DFT results

At the LDA level, Ti_i^0 in Ti8N3O (C2/m, #12) (calculated in a cell of 36 atoms) shows a DOS near EF (about ±0.4 eV) of 0.723 states/eV per atom.
At the r2SCAN level, Sr_Ba in Ba2AuSb (P4/mmm, #123) (doped with 6.25% strontium) shows a DOS near EF (about ±0.4 eV) of 0.321 states/eV per atom.
At the optPBE-vdW level, Ni substituting for Co in orthorhombic CoSe2 (Pnnm) (1 in 8) shows a DOS near EF (about ±0.4 eV) of 0.718 states/eV per atom.
According to r2SCAN, V_Rh^0 in IrRh3Cu3 (P63/m, #176) (calculated in a cell of 28 atoms) has a DOS near EF (about ±0.4 eV) of 0.995 states/eV per atom.
At the PBEsol level, a neutral Ba-on-K antisite in K2BaCuN6O12 (Fmmm) (44-atom cell) shows a DOS near EF (about ±0.4 eV) of 0.118 states/eV per atom, a spin polarisation near the Fermi level of -36.05 %, a net magnetic moment of the simulation cell (spin only) of 1 μB and a largest single-site spin moment (m_max) of 0.286 μB.
At the r2SCAN+D3(BJ) level, Sr_Hf in CdI2-type hafnium ditelluride (1/9 substitution) shows a DOS near EF (about ±0.4 eV) of 0.273 states/eV per atom.
According to PBEsol, HfTi4C2N3 (I4mm) has a DOS near EF (about ±0.4 eV) of 0.313 states/eV per atom.
According to HSE12, Zn_Ge (next to 4 Ni, 4 Pd and 1 Ti) in TiPdNi2Ge2 (P4mm, #99) (1/8 substitution) has a DOS near EF (about ±0.4 eV) of 0.314 states/eV per atom, a spin polarisation near the Fermi level of 2.11 %, a net magnetic moment of the simulation cell (spin only) of 7.903 μB and a largest single-site spin moment (m_max) of 0.787 μB.
At the PBEsol level, Kr_i^0 in Hf4AuC2S (P-6m2, #187) (calculated in a cell of 32 atoms) shows a DOS near EF (about ±0.4 eV) of 0.334 states/eV per atom.
At the MS0 level, Gd substituting for Cd in CdO (Fm-3m) (1 in 16) shows a DOS near EF (about ±0.4 eV) of 0.037 states/eV per atom, a spin polarisation near the Fermi level of -0.10 %, a net magnetic moment of the simulation cell (spin only) of 6.997 μB and a largest single-site spin moment (m_max) of 6.814 μB.
At the AM05 level, V_Sc^0 in Sc3O (P63/mcm, #193) (calculated in a cell of 24 atoms) shows a DOS near EF (about ±0.4 eV) of 1.141 states/eV per atom.
According to BEEF-vdW, Ga_Al (site 1 of 3) in TiAl5 (C2/m, #12) (1/30 substitution) has a DOS near EF (about ±0.4 eV) of 0.637 states/eV per atom.
According to HSE06, As_Ti (next to 10 Pd and 4 Ti) in Ti3Pd5 (P4/mmm, #123) (doped with 16.7% arsenic) has a DOS near EF (about ±0.4 eV) of 0.494 states/eV per atom.
According to HISS, Y3RhPd2In2Sn (Cm, #8) has a DOS near EF (about ±0.4 eV) of 0.489 states/eV per atom.
At the PBEsol level, a neutral Bi vacancy (5-fold site) in CuHf2Bi3 (P-4m2) (24-atom cell) shows a DOS near EF (about ±0.4 eV) of 0.582 states/eV per atom.
According to LDA, Ta2NbSi3C6 (P3m1, #156) has a DOS near EF (about ±0.4 eV) of 0.225 states/eV per atom.
At the optB88-vdW level, Au6InSn3 (Cmc21) shows a DOS near EF (about ±0.4 eV) of 0.348 states/eV per atom.
According to rVV10, Au_Ta (site 1 of 2) in 4Hb-tantalum disulfide (1/12 substitution) has a DOS near EF (about ±0.4 eV) of 0.545 states/eV per atom.
According to LDA, ZnAl5 (P2/m, #10) has a DOS near EF (about ±0.4 eV) of 0.359 states/eV per atom.
According to MS-PBEl, ditantalum silicide (I4/mcm, #140) has a DOS near EF (about ±0.4 eV) of 0.576 states/eV per atom.
At the r2SCAN+SOC level, Cu_Pt^0 in HfPtPdCu (I-4m2, #119) (calculated in a cell of 32 atoms) shows a DOS near EF (about ±0.4 eV) of 0.346 states/eV per atom.
According to r2SCAN+SOC, Cs2NaWF6 (Fm-3m, #225) (remark: doubtful: the average over energy may be far from the value at the Fermi level itself, and can even change the other way) has a DOS near EF (about ±0.4 eV) of 0.628 states/eV per atom.
According to HISS, MnPdP (P31m, #157) has a DOS near EF (about ±0.4 eV) of 0.248 states/eV per atom, a spin polarisation near the Fermi level of 23.77 % and a largest single-site spin moment (m_max) of 3.902 μB.
At the HSE06 level, vanadium on the palladium site in MoSi2-type Ti2Pd (I4/mmm, #139) (1/9 substitution) shows a DOS near EF (about ±0.4 eV) of 0.523 states/eV per atom, a spin polarisation near the Fermi level of 0.92 %, a net magnetic moment of the simulation cell (spin only) of 3.753 μB and a largest single-site spin moment (m_max) of 2.567 μB.